Q: What does PBEsol give for the band of the O-H stretch of hydrogen-bonded OH2 bonded to Y (one mode per cell) at the reacting site before the step Y-O-H* + HfCl4 → Y-O-HfCl3* + HCl (earlier: YCp3 binds at O-H and loses Cp as CpH, then H2O replaces the grafted group's Cp with OH, releasing CpH (twice)) on α-cristobalite SiO2(101) surface with 4.9 single silanol groups per nm² (1.6 nm² cell) (remark: such values missed their lab check in r2SCAN+rVV10; one OH had gained or lost an atom beforehand, which the equation doesn't show)?
A: The harm. freq. is 2820 cm⁻¹.